First-principles data

r2SCAN-D4//ωB97X-D3(BJ) predicts that the gas-phase dissociative ionization e⁻ + CF3COOH → CF3⁺ + HOCO + 2 e⁻ (parent molecule: trifluoroacetic acid) has a minimum energy thermochemically required for the reaction at 0 K of 12.70 eV. PBE0-D3(BJ)//ωB97X-D3(BJ) gives the NH3⁺ + Cu⁻ ion-pair channel in gas-phase electron–Cu(NH3) collisions (remark: not checked against measurements) a minimum energy thermochemically required for the reaction at 0 K of 9.44 eV. ωB97M-V//ωB97X-D3(BJ) gives the gas-phase dissociative electron attachment e⁻ + Mo(NtBu) → Mo + NtBu⁻ (remark: not checked against measurements; unsure, as CCSD(T) disagrees; a ground state's spin is unsure) a minimum energy thermochemically required for the reaction at 0 K of 3.05 eV. r2SCAN-D4//ωB97X-D3(BJ) predicts that the gas-phase dissociative electron attachment e⁻ + BH2Et → BHEt + H⁻ (remark: not checked against measurements) has a minimum energy thermochemically required for the reaction at 0 K of 3.54 eV. r2SCAN-D4//ωB97X-D3(BJ) gives the gas-phase dissociative electron attachment e⁻ + SiI(NMe2)2 → SiI(NMe2) + NMe2⁻ (remark: not checked against measurements) a minimum energy thermochemically required for the reaction at 0 K of 1.64 eV. CCSD(T)//ωB97X-D3(BJ) predicts that the gas-phase electron-impact dissociative ionization e + MoHF2 → MoHF⁺ + F + 2e (remark: not checked against measurements) has a minimum energy thermochemically required for the reaction at 0 K of 13.96 eV. B2GP-PLYP-D3(BJ)//ωB97X-D3(BJ) gives the gas-phase DEA reaction CF2Br + e⁻ → CFBr + F⁻ (remark: not checked against measurements) a minimum energy thermochemically required for the reaction at 0 K of 0.70 eV. ωB97M-V//ωB97X-D3(BJ) gives the gas-phase dissociative ionization e⁻ + ZnEt(OSiMe3) → ZnEt⁺ + OSiMe3 + 2 e⁻ (remark: not checked against measurements) a minimum energy thermochemically required for the reaction at 0 K of 11.52 eV. PBE0-D3(BJ)//ωB97X-D3(BJ) predicts that the gas-phase dissociative ionization e⁻ + PhCOOH → C7H5O (SMILES O=[C]c1ccccc1) + OH⁺ + 2 e⁻ (parent molecule: benzoic acid) has a minimum energy thermochemically required for the reaction at 0 K of 17.57 eV. B2GP-PLYP-D3(BJ)//ωB97X-D3(BJ) predicts that the gas-phase dissociative ionization e⁻ + ZrCpH2 → ZrCpH + H⁺ + 2 e⁻ (remark: not checked against measurements) has a minimum energy thermochemically required for the reaction at 0 K of 16.48 eV. B2GP-PLYP-D3(BJ)//ωB97X-D3(BJ) gives the gas-phase dissociative electron attachment e⁻ + CH2(SiCl3)2 → SiCl3CHSiCl3 + H⁻ (parent molecule: bis(trichlorosilyl)methane) (remark: not checked against measurements) a minimum energy thermochemically required for the reaction at 0 K of 3.68 eV. r2SCAN-D4//ωB97X-D3(BJ) predicts that the gas-phase reaction e + TaO(NH2) → NH2⁺ + TaO + 2e (remark: not checked against measurements) has a minimum energy thermochemically required for the reaction at 0 K of 15.20 eV. B2GP-PLYP-D3(BJ)//ωB97X-D3(BJ) predicts that the gas-phase dissociative ionization e⁻ + tBuNH2 → (CH3)2CNH2⁺ + CH3 + 2 e⁻ (parent molecule: tert-butylamine) (remark: this method's mean absolute error is over its lab check's limit) has a minimum energy thermochemically required for the reaction at 0 K of 8.56 eV. ωB97M-V//ωB97X-D3(BJ) gives the electron-induced dipolar dissociation of gaseous InFBr2 into F⁻ and InBr2⁺ (remark: not checked against measurements) a minimum energy thermochemically required for the reaction at 0 K of 8.93 eV. ωB97M-V//ωB97X-D3(BJ) predicts that the gas-phase dissociative electron attachment e⁻ + AlMeCl → AlCl⁻ + CH3 (remark: not checked against measurements) has a minimum energy thermochemically required for the reaction at 0 K of 1.32 eV. ωB97M-V//ωB97X-D3(BJ) gives loss of neutral OH on electron ionization of gas-phase Ni(OH) to leave Ni⁺ and 2 free electrons (remark: not checked against measurements; the double hybrid and the other functionals disagree) a minimum energy thermochemically required for the reaction at 0 K of 10.95 eV.